CrTiCN (Pmmm) (+2.4% biaxial strain in the (001) plane) was studied in PBE, where its largest C–ligand distance in the first coordination shell equals 2.175 Å and its perpendicular strain ε_⊥ along the (001) normal equals -0.879 %. Ta3Mo2VC6 (Pm) (-3% biaxial strain in the (100) plane) was studied in PBE, where its largest C–ligand distance in the first coordination shell equals 2.347 Å and its perpendicular strain ε_⊥ along the (100) normal equals 2.597 %. CSi7 (Amm2) (+0.5% uniaxial strain along [010]) was studied in PBEsol, where its largest C–ligand distance in the first coordination shell equals 2.113 Å and its ⟨ε_⊥⟩ equals -0.137 %. Within PBEsol, Hf2TiC3 (P2/m) (-3.6% biaxial strain in the (001) plane) is found to have a largest C–ligand distance in the first coordination shell of 2.269 Å and a perpendicular strain ε_⊥ along the (001) normal of 2.126 %. Within r2SCAN, Nb2CSi (Pmmn) (at 8 GPa) is found to have a largest C–ligand distance in the first coordination shell of 2.372 Å and a relative change in volume ΔV/V_0 of -3.856 %. Sn2CSi5 (Cmm2) was studied in PBEsol, where its largest C–ligand distance in the first coordination shell equals 1.981 Å. Hf2Ti3SiCN3 (Imm2) (at 6 GPa) was studied in PBEsol, where its largest C–ligand distance in the first coordination shell equals 2.239 Å and its relative change in volume ΔV/V_0 equals -3.911 %. HfTa2NbC4 (Cm) (-0.75% biaxial strain in the (001) plane) was studied in r2SCAN, where its largest C–ligand distance in the first coordination shell equals 2.280 Å and its perpendicular strain ε_⊥ along the (001) normal equals 0.397 %. ScNi6C2Te2 (Pm) (+2.4% biaxial strain in the (100) plane) was studied in PBEsol, where its largest C–ligand distance in the first coordination shell equals 1.996 Å and its perpendicular strain ε_⊥ along the (100) normal equals -1.905 %. Within r2SCAN, SrNb2C2 (P2/m) (-1% biaxial strain in the (010) plane) is found to have a largest C–ligand distance in the first coordination shell of 2.170 Å and a perpendicular strain ε_⊥ along the (010) normal of 0.573 %. Zr2TaMoC4 (C2/m) (+1.5% biaxial strain in the (100) plane) was studied in r2SCAN, where its largest C–ligand distance in the first coordination shell equals 2.340 Å and its perpendicular strain ε_⊥ along the (100) normal equals -0.924 %. Within LDA, SnSi2CGe2 (Imm2) is found to have a largest C–ligand distance in the first coordination shell of 1.875 Å. Ta5NbC6 (Pmmm) was studied in PBE, where its largest C–ligand distance in the first coordination shell equals 2.250 Å. Within PBE, BaNCTeCl (P2_1/m) (+1.2% biaxial strain in the (100) plane) is found to have a largest C–ligand distance in the first coordination shell of 1.184 Å and a perpendicular strain ε_⊥ along the (100) normal of -0.795 %. Ti4CN3 (Pmmm) (at 9 GPa) was studied in PBEsol, where its largest C–ligand distance in the first coordination shell equals 2.107 Å and its relative change in volume ΔV/V_0 equals -2.856 %. Ta2TiVC4 (Pmmm) (+0.8% biaxial strain in the (010) plane) was studied in PBEsol, where its largest C–ligand distance in the first coordination shell equals 2.208 Å and its perpendicular strain ε_⊥ along the (010) normal equals -0.257 %.